Simulation summary

Compound & Symmetry & Case & Method & Computed widest gap in the density of states around EF [eV] & Computed energy separation between the highest filled and lowest empty states [eV] \\
\hline
orthorhombic GeSc2SeTe3 & Imm2, no. 44 & neutral vacancy on the Te sublattice (site 1 of 3), cell size N_atoms = 35 & HSE06 & 0.936 & 0.936 \\